crystal; system; functional; remark; result
ZrO2 (polar orthorhombic, Pca2_1) co-doped with Y on 6.25% and Gd on 6.25% of cation sites, with charge-compensating vacancies on 3.12% of the O sublattice; unstressed, disorder represented by a single Zr28Y2Gd2O62 quasirandom cell; HSE06; a more distorted form of the stress-free polar phase is lower; "mean static k value at fixed strain 25.4; long-axis (a) static dielectric constant, strain-clamped 20.5; static relative permittivity ε_r along the b axis at constant strain 25.6; clamped static relative permittivity along the polar axis c 30.3"
polar orthorhombic (Pca21) ZrO2 with Ge on 6.25% of the cation sites, with the dopants filling adjacent cation planes in turn, normal to the polar phase's c axis; stress-free, Zr30Ge2O64 cell; r2SCAN; -; "mean static k value at fixed strain 29.1; long-axis (a) static dielectric constant, strain-clamped 20.9; static relative permittivity ε_r along the b axis at constant strain 31.1; clamped static relative permittivity along the polar axis c 35.5"
TiO2 (anatase, 8 f.u.) with Al on 2 of the Ti sites and 2 H in interstitial positions; lowest-energy configuration found, relaxed to zero stress, space group P21, parent anatase axes with a ≤ b, single domain at 0 K and constant strain; r2SCAN+rVV10 with PBEsol's Born charges and ε∞; this method missed its lab check; "mean zero-frequency dielectric permittivity ε(0) 29.5; static ε_r (E ∥ a) 36.2; zero-frequency dielectric constant for E ∥ b 36.2; static permittivity parallel to the c axis 16.0"
Te-doped monoclinic HfO2 (P21/c) with 6.25% of cation sites substituted; unstressed, disorder represented by a single Hf30Te2O64 quasirandom cell; HSE06; -; "mean static k value at fixed strain 17.8; smallest principal static relative permittivity, strain-clamped 15.5; intermediate principal low-frequency dielectric constant at constant strain, ionic plus electronic 18.6; largest principal static ε_r at constant strain 19.4"
perovskite-type SrTiO3; (111) film clamped to the lattice of SrIrO3, space group Cc, pseudocubic axes a ≤ b ≤ c, single domain at 0 K and fixed strain; LDA; "the same calculation in r2SCAN+rVV10 missed its lab check; a very soft mode makes the permittivity uncertain normal to the film; functionals disagree over twofold along one direction; functionals disagree on how polar it is; the cell is polar, so this may be a frozen ferroelectric's response; omits the quantum motion that keeps real SrTiO3 non-polar"; "mean zero-frequency dielectric permittivity ε(0) 830; static dielectric constant perpendicular to the film 1110; static ε_r (E ∥ a) 1220; zero-frequency dielectric constant for E ∥ b 640; static permittivity parallel to the c axis 640"
perovskite-type SrTiO3 in which hafnium replaces 1 of the titanium atoms in 4 formula units; (111) film at +2% biaxial strain, space group P1, pseudocubic axes a ≤ b ≤ c, single domain at 0 K and fixed strain; r2SCAN+rVV10 with PBEsol's Born charges and ε∞; "this method missed its lab check; for one orientation of the dopants; the cell is polar, so this may be a frozen ferroelectric's response; omits the quantum motion that keeps real SrTiO3 non-polar"; "mean zero-frequency dielectric permittivity ε(0) 61.2; static dielectric constant perpendicular to the film 64.2; static ε_r (E ∥ a) 69.1; zero-frequency dielectric constant for E ∥ b 70.0; static permittivity parallel to the c axis 44.6"
P42/nmc tetragonal Hf0.5Zr0.5O2, Gd on 6.25% of cation sites, compensating O vacancies on 1.56% of O sites; in-plane lattice fixed to the polar phase's (111) plane at -3% biaxial strain, most stable orientation of this phase, one Hf15Zr15Gd2O63 special quasirandom structure; PBEsol; "the same calculation in r2SCAN+rVV10 missed its lab check; the tetragonal cell is distorted, and is tetragonal only on average"; "mean static k value at fixed strain 27.1; out-of-plane static permittivity at fixed strain, fourfold axis about 55° from the film normal 26.4; smallest principal static relative permittivity, strain-clamped 20.1; intermediate principal low-frequency dielectric constant at constant strain, ionic plus electronic 26.5; largest principal static ε_r at constant strain 34.8"
6.25 cat% Al-doped t-ZrO2 (P42/nmc) with charge-compensating vacancies on 1.56% of the oxygen sites and dopants filling, one after another, neighboring cation layers normal to the polar-phase b axis; relaxed lattice, Zr30Al2O63 simulation cell; PBEsol; the same calculation in r2SCAN+rVV10 missed its lab check; "mean static k value at fixed strain 35.8; smallest principal static relative permittivity, strain-clamped 29.4; intermediate principal low-frequency dielectric constant at constant strain, ionic plus electronic 36.6; largest principal static ε_r at constant strain 41.5"
Hf0.5Zr0.5O2:Cr (6.25 cat%) in the monoclinic P21/c phase with compensating V_O on 1.56% of sites; unstressed, disorder represented by a single Hf15Zr15Cr2O63 quasirandom cell; HSE06; -; "mean static k value at fixed strain 17.8; smallest principal static relative permittivity, strain-clamped 15.2; intermediate principal low-frequency dielectric constant at constant strain, ionic plus electronic 18.3; largest principal static ε_r at constant strain 19.9"
rutile-phase TiO2 containing 2 Al in place of Ti and 1 vacant O site per 16 formula units; most stable configuration found, pseudomorphic (110) film on RuO2, Cm symmetry, parent rutile axes a ≤ b, monodomain, 0 K, fixed strain; r2SCAN+rVV10 with PBEsol's Born charges and ε∞; "this method missed its lab check; the rutile cell can't hold a distortion that may lower it; for one orientation of the dopants; the cell is polar, so this may be a frozen ferroelectric's response; undoped rutile TiO2 comes out much too soft"; "mean zero-frequency dielectric permittivity ε(0) 68.9; static dielectric constant perpendicular to the film 63.8; static ε_r (E ∥ a) 64.3; zero-frequency dielectric constant for E ∥ b 64.3; static permittivity parallel to the c axis 78.1"
polar Pca2₁ phase of HfO2 with 6.25 cat.% Sc and compensating vacancies on 1.56% of O sites; (111) layer biaxially strained by +3%, one Hf30Sc2O63 quasirandom cell, no configurational averaging; r2SCAN+rVV10; not checked against measurements; "mean static k value at fixed strain 26.7; static relative permittivity ε_r along the film normal at constant strain 24.3; one third of the trace of the optical dielectric tensor 4.67; long-axis (a) static dielectric constant, strain-clamped 20.3; static relative permittivity ε_r along the b axis at constant strain 27.8; clamped static relative permittivity along the polar axis c 31.9"
O-deficient orthorhombic Pca2_1 Hf0.25Zr0.75O2 with uncompensated vacancies on 4.69% of the O sites; unstressed, disorder represented by a single Zr24Hf8O61 quasirandom cell; LDA; not checked against measurements; "mean static k value at fixed strain 23.7; one third of the trace of the optical dielectric tensor 6.27; long-axis (a) static dielectric constant, strain-clamped 21.4; static relative permittivity ε_r along the b axis at constant strain 25.6; clamped static relative permittivity along the polar axis c 24.1"
HfO2:Bi (6.25 cat%) in the monoclinic P21/c phase with compensating V_O on 1.56% of sites; unstressed, disorder represented by a single Hf30Bi2O63 quasirandom cell; HSE06; -; "mean static k value at fixed strain 17.8; smallest principal static relative permittivity, strain-clamped 15.3; intermediate principal low-frequency dielectric constant at constant strain, ionic plus electronic 18.6; largest principal static ε_r at constant strain 19.6"
polar orthorhombic (Pca21) ZrO2 with uncompensated vacancies on 3.12% of the O sites; (001) film at +2% biaxial strain, Zr32O62 cell; PBEsol; not checked against measurements; "mean static k value at fixed strain 28.7; static relative permittivity ε_r along the film normal at constant strain 28.9; one third of the trace of the optical dielectric tensor 6.11; long-axis (a) static dielectric constant, strain-clamped 24.8; static relative permittivity ε_r along the b axis at constant strain 32.3; clamped static relative permittivity along the polar axis c 28.9"
RP Ca3Zr2O7; (001) film at +2% biaxial strain, space group Cmc21, the ideal Ruddlesden-Popper cell's axes a ≤ b, single domain at 0 K and fixed strain; r2SCAN+rVV10 with PBEsol's Born charges and ε∞; not checked against measurements; "mean zero-frequency dielectric permittivity ε(0) 28.5; static dielectric constant perpendicular to the film 19.7; static ε_r (E ∥ a) 32.9; zero-frequency dielectric constant for E ∥ b 32.9; static permittivity parallel to the c axis 19.7"
rutile TiO2 with 4 Ti replaced by Ga and 4 by Ta in a supercell of 8 formula units; lowest arrangement found, stress-free, space group P-421m, the ideal rutile cell's axes a ≤ b, single domain at 0 K and fixed strain; LDA; "the same calculation in r2SCAN+rVV10 missed its lab check; undoped rutile TiO2 comes out much too soft"; "mean zero-frequency dielectric permittivity ε(0) 30.5; static ε_r (E ∥ a) 34.0; zero-frequency dielectric constant for E ∥ b 34.0; static permittivity parallel to the c axis 23.6"
gallium–scandium co-doped tetragonal ZrO2 (P42/nmc), on 3.12% and 3.12% of cation sites respectively, with 1.56% of O sites vacant as compensation; unstressed, disorder represented by a single Zr30GaScO63 quasirandom cell; HSE06; the same calculation in r2SCAN+rVV10 missed its lab check; "mean static k value at fixed strain 47.3; smallest principal static relative permittivity, strain-clamped 19.6; intermediate principal low-frequency dielectric constant at constant strain, ionic plus electronic 56.5; largest principal static ε_r at constant strain 66.0"
Ti-doped polar orthorhombic ZrO2 (Pca2₁) with Ti on 6.25% of cation sites; unstressed, disorder represented by a single Zr30Ti2O64 quasirandom cell; PBEsol; -; "mean static k value at fixed strain 29.0; long-axis (a) static dielectric constant, strain-clamped 24.4; static relative permittivity ε_r along the b axis at constant strain 32.1; clamped static relative permittivity along the polar axis c 30.7"
SrTiO3 in the perovskite structure with 1 Ga and 1 F substituting for Ti and O, respectively, per 8 f.u.; most stable configuration found, fully relaxed, Pm symmetry, pseudocubic a ≤ b ≤ c, clamped single-domain values at 0 K; r2SCAN+rVV10 with PBEsol's Born charges and ε∞; "this method missed its lab check; a very soft mode makes the permittivity uncertain along one axis; the cell is polar, so this may be a frozen ferroelectric's response; its symmetry isn't settled; omits the quantum motion that keeps real SrTiO3 non-polar"; "mean zero-frequency dielectric permittivity ε(0) 202; static ε_r (E ∥ a) 233; zero-frequency dielectric constant for E ∥ b 262; static permittivity parallel to the c axis 110"
rutile TiO2 with 4 Mg for Ti and 8 Ta for Ti in 12 formula units; lowest arrangement found, stress-free, space group P42/mnm, the ideal rutile cell's axes a ≤ b, single domain at 0 K and fixed strain; LDA; "the same calculation in r2SCAN+rVV10 missed its lab check; undoped rutile TiO2 comes out much too soft"; "mean zero-frequency dielectric permittivity ε(0) 29.1; static ε_r (E ∥ a) 28.5; zero-frequency dielectric constant for E ∥ b 28.5; static permittivity parallel to the c axis 30.1"
Hf0.5Zr0.5O2:B (6.25 cat%) in the monoclinic P21/c phase with compensating V_O on 1.56% of sites; unstressed, disorder represented by a single Hf15Zr15B2O63 quasirandom cell; r2SCAN; -; "mean static k value at fixed strain 18.0; smallest principal static relative permittivity, strain-clamped 15.5; intermediate principal low-frequency dielectric constant at constant strain, ionic plus electronic 18.6; largest principal static ε_r at constant strain 19.8"
polar Pca2₁ phase of ZrO2 with 6.25 cat.% La and compensating vacancies on 1.56% of O sites; (001) layer biaxially strained by -2%, one Zr30La2O63 quasirandom cell, no configurational averaging; r2SCAN; not checked against measurements; "mean static k value at fixed strain 25.8; static relative permittivity ε_r along the film normal at constant strain 30.4; one third of the trace of the optical dielectric tensor 5.00; long-axis (a) static dielectric constant, strain-clamped 21.5; static relative permittivity ε_r along the b axis at constant strain 25.5; clamped static relative permittivity along the polar axis c 30.4"
perovskite (SrTiO3)_8 cell with Y occupying 1 and Nb occupying 1 of the Ti positions; lowest-energy configuration found, zero stress, space group P1, pseudocubic axes a ≤ b ≤ c, single-domain response at 0 K and constant strain; LDA; "the same calculation in r2SCAN+rVV10 missed its lab check; the cell is polar, so this may be a frozen ferroelectric's response; omits the quantum motion that keeps real SrTiO3 non-polar"; "mean zero-frequency dielectric permittivity ε(0) 63.9; static ε_r (E ∥ a) 49.8; zero-frequency dielectric constant for E ∥ b 72.7; static permittivity parallel to the c axis 69.2"
polar Pca2₁ phase of Hf0.5Zr0.5O2 with 6.25 cat.% Zn and compensating vacancies on 3.12% of O sites; unstressed, disorder represented by a single Hf15Zr15Zn2O62 quasirandom cell; r2SCAN+rVV10; -; "mean static k value at fixed strain 23.4; long-axis (a) static dielectric constant, strain-clamped 20.2; static relative permittivity ε_r along the b axis at constant strain 23.9; clamped static relative permittivity along the polar axis c 26.1"